Calculated properties

CuMnBr₅ in C2/c, monoclinic
functional: hybrid DFT (HSE06)
calculated direct band gap: 0.41 eV

Tl₃Cu₂O₄ in C2/c, monoclinic
functional: DFT (r2SCAN)
energy separation to the next valence band of the same spin: 0.05 eV

Ca₂GaGe₂ in P4/mbm, tetragonal
functional: DFT (r2SCAN)
orbital-resolved DOS at EF for Ca 3d (eV⁻¹ per Ca atom): 0.34
orbital-resolved DOS at EF for Ga 4s (eV⁻¹ per Ga atom): 0.13
orbital-resolved DOS at EF for Ga 4p (eV⁻¹ per Ga atom): 0.29
orbital-resolved DOS at EF for Ge 4s (eV⁻¹ per Ge atom): 0.032
orbital-resolved DOS at EF for Ge 4p (eV⁻¹ per Ge atom): 0.35

Ba₈AgZn₂ in C2/m, monoclinic
functional: DFT (r2SCAN)
intraband plasma frequency: 1.79 eV
RMS Fermi velocity: 2.30 ×10⁵ m/s
resistivity–mean free path product (ρλ): 37.6 ×10⁻¹⁶ Ω m²
minimum plasma frequency: 1.53 eV
largest principal value of ωp: 2.09 eV
electrical resistivity times electron mean free path (ρ·λ) for transport along the best axis: 28.4 ×10⁻¹⁶ Ω m²

Hf3Au in Pm-3n
functional: DFT (r2SCAN)
L* value: 87
CIELAB a*: -4
b* (CIELAB color): 7
CIELAB chroma C*: 8

Ta₆VOs in I4/mmm, tetragonal
functional: DFT (r2SCAN)
density of states at the Fermi level with spin-orbit coupling: 0.77 per eV per atom
E_coh (SOC): 7.40 eV/atom

MgAs2Se4 in C2/m
functional: r²SCAN shifted to the HSE06 gap
calculated energy difference ΔE (absorption onset minus band gap): 0.25 eV
direct absorption onset at α = 10 μm⁻¹: 1.80 eV
α_dir(589 nm): 18 per μm
ideal solar cell efficiency for a 0.5 μm thick absorber with direct absorption only: 25.5 %

BiNi4O8 in R-3
functional: r²SCAN+U
orbital-resolved DOS at EF for Bi 6s (eV⁻¹ per Bi atom): 0.014
orbital-resolved DOS at EF for Bi 6p (eV⁻¹ per Bi atom): 0.002
orbital-resolved DOS at EF for Ni 3d (eV⁻¹ per Ni atom): 0.048
orbital-resolved DOS at EF for O 2p (eV⁻¹ per O atom): 0.064

SrCuN in C2/c, monoclinic
functional: DFT (r2SCAN)
avg. Bader vol. (Sr): 19.0 Å3
avg. Bader vol. (Cu): 18.4 Å3
avg. Bader vol. (N): 16.6 Å3

LaRh₃Sb in Cmcm, orthorhombic
functional: DFT (r2SCAN)
real relative permittivity (n² − k²) at 633 nm: 1.1
imaginary dielectric function ε2(633 nm): 21

Ti3Cu4Si4 in Immm
functional: DFT (r2SCAN)
orbital-resolved DOS at EF for Ti 3d (eV⁻¹ per Ti atom): 1.12
orbital-resolved DOS at EF for Cu 3d (eV⁻¹ per Cu atom): 0.084
orbital-resolved DOS at EF for Si 3p (eV⁻¹ per Si atom): 0.12

Ni2Pt6Au in C2/m
functional: DFT (r2SCAN)
mean net atomic charge of Ni from Bader analysis: 0.53 e
mean net atomic charge of Pt from Bader analysis: -0.16 e
mean net atomic charge of Au from Bader analysis: -0.08 e

LaPt₂Zn₃ in P6/mmm, hexagonal
functional: DFT (r2SCAN)
interband ε2 at 3 eV: 8.8
interband ε2 at 5 eV: 8.7

La₂Pt₃AlSi₄ in P4̄m2, tetragonal
functional: DFT (r2SCAN)
Pt–Si nearest-neighbor distance: 2.44 Å
Al–Si nearest-neighbor distance: 2.57 Å
La–Si nearest-neighbor distance: 3.22 Å

CsRb₂H₃ in P3̄m1, trigonal
functional: r²SCAN+rVV10
calculated direct band gap: 2.89 eV

Ta2MoSe2S4 in P3m1
functional: r²SCAN+rVV10
magnetic moment: 0.15 Bohr magnetons per atom